| Compound | Symmetry | Functional | Result | experiment |
|---|---|---|---|---|
| CuMg3Sn2S8 | Imm2 | r²SCAN | mean net atomic charge of Cu from Bader analysis 0.71 e; mean net atomic charge of Mg from Bader analysis 1.69 e; mean net atomic charge of Sn from Bader analysis 1.70 e; mean net atomic charge of S from Bader analysis -1.15 e | - |
| AgAlSn | P21/m | HSE06 | calculated energy gap 0.00 eV | - |
| arsenic dioxide | P-1 | r²SCAN+rVV10 | electron effective mass m* 1.10 m_0 | - |
| MgBr2·2H2O | C2/m | HSE06 | calculated Eg (direct) 5.81 eV; calculated electronic band gap Eg with SOC included 5.73 eV | - |
| La3RuSn2 | Pnma | r²SCAN | La 5d PDOS per atom integrated over occupied states 2.1; barycentre of the filled part of the La 5d band referenced to the Fermi energy -1.69 eV; La 4f PDOS per atom integrated over occupied states 0.2; barycentre of the filled part of the La 4f band referenced to the Fermi energy -1.23 eV; Ru 4d PDOS per atom integrated over occupied states 7.4; barycentre of the filled part of the Ru 4d band referenced to the Fermi energy -1.71 eV | - |
| Ba2InSbTe5 | Pnma | r²SCAN + SOC | energy separation of the spin-split valence bands 0.00 meV; spin-splitting parameter α of the valence band 0.00 eV Å; conduction-band spin splitting Δc 0.00 meV; SOC-induced spin-splitting parameter α (conduction band) 0.00 eV Å | - |
| Rb3CeBi2Te6 | C2/m | r²SCAN+rVV10 | net spin moment 0.00 μ_B/atom | - |
| Tl3NpF7 | Cm | r²SCAN | energy above the hull (EAH) 2 meV per atom; atomization energy per atom 4.41 eV per atom; crystallographic density Dx 7.30 g/cm3; energy of formation including the spin-orbit interaction -2.831 eV per atom | - |
| ScMoO4Cl | C2/m | r²SCAN | mean net atomic charge of Sc from Bader analysis 2.15 e; mean net atomic charge of Mo from Bader analysis 2.78 e; mean net atomic charge of O from Bader analysis -1.06 e; mean net atomic charge of Cl from Bader analysis -0.70 e | - |
| Rb2Cr2GeSe6 | C2/m | r²SCAN+rVV10 shifted to the HSE06 gap | calculated absorption onset energy minus bandgap 0.29 eV; lowest photon energy with direct absorption coefficient α_dir ≥ 10 μm⁻¹ 1.80 eV; direct contribution to the absorption coefficient at 589 nm 8.1 per μm; photovoltaic efficiency limit of a 0.5 μm film from direct optical transitions 23.7 % | - |
| LiMnPO4 | Cmcm | r²SCAN+U | electron effective mass m* 0.53 m_0 | - |
| Y2FeRu5B2 | P4/mbm | r²SCAN | mean Y Bader volume 12.6 Å^3; mean Fe Bader volume 12.1 Å^3; mean Ru Bader volume 17.0 Å^3; mean B Bader volume 8.2 Å^3 | - |
| Ti3TaNi2 | P4/mmm | r²SCAN | lightness (L*) 76; CIELAB a* 4; CIELAB b* 1; metric chroma C*ab 4 | - |
| VMnCoIr | Pmmm | r²SCAN | mean atomic volume 13.1 Å³ per atom | - |
| CuZnAs2O7 | P2_1/c | r²SCAN+U | Cu 3d PDOS per atom integrated over occupied states 9.2; Cu 3d-band center vs. VBM (occupied states) -2.98 eV; Zn 3d PDOS per atom integrated over occupied states 9.9; Zn 3d-band center vs. VBM (occupied states) -3.88 eV; As 4s PDOS per atom integrated over occupied states 0.5; As 4s-band center vs. VBM (occupied states) -9.07 eV | - |
| Ba3SrOs2O9 | P-3m1 | r²SCAN | ⟨μ_spin(Os)⟩ including induced moments 2.49 μ_B | - |
| HfRuRh2B | P4/mmm | r²SCAN | imaginary part of the interband dielectric function at 3 eV 27; imaginary part of the interband dielectric function at 5 eV 12 | - |
| ordered TiNiRhGa0.5Al0.5 | P-4m2 | r²SCAN | mean net atomic charge of Ti from Bader analysis 1.44 e; mean net atomic charge of Ni from Bader analysis -0.69 e; mean net atomic charge of Rh from Bader analysis -1.61 e; mean net atomic charge of Ga from Bader analysis 0.10 e; mean net atomic charge of Al from Bader analysis 1.62 e | - |
| rutile iridium dioxide | - | r²SCAN | Fermi-level density of states g(EF) in the presence of SOC 0.46 per eV per atom; E_coh with spin-orbit coupling 5.01 eV per atom | cohesive energy = 4.6736 eV per atom (tetragonal, 0 K) |
| ordered AgAlSe0.5S1.5 | C2 | HSE06 | calculated Eg (direct) 2.92 eV; calculated electronic band gap Eg with SOC included 2.89 eV | - |
| Sr2AgGa7 | P-4m2 | r²SCAN | reflectivity for light of wavelength 450 nm 57 %; reflectivity for light of wavelength 550 nm 60 %; reflectivity for light of wavelength 633 nm 57 %; reflectivity for light of wavelength 650 nm 57 % | - |
| K2ZnBr3Cl | P21/m | r²SCAN+rVV10 | E_form -1.69 eV per atom | - |
| SrCa6Mg5 | Cmmm | r²SCAN | ε′(633 nm) -8.2; imaginary part of the dielectric constant at a wavelength of 633 nm 6.5 | - |
| Ba2Zn4GaSn3 | P-4m2 | r²SCAN | reflectivity for light of wavelength 450 nm 58 %; reflectivity for light of wavelength 550 nm 54 %; reflectivity for light of wavelength 633 nm 51 %; reflectivity for light of wavelength 650 nm 50 % | - |